formula; space group; system; theory; average distance d_avg from Nb to the 6 nearest atoms [Å]
NbO4Ru; Pmn21; superlattice with 2/2 periodicity; r²SCAN; 2.015